DFT results

We ran r²SCAN+rVV10 on orthorhombic Ba3TiAs4 (space group Pnma, no. 62) and found that its theoretical direct gap E_g^dir is 0.74 eV.

We ran HSE06 on monoclinic CrP2O7 (space group P21/c, no. 14) and found that its theoretical direct gap E_g^dir is 1.93 eV.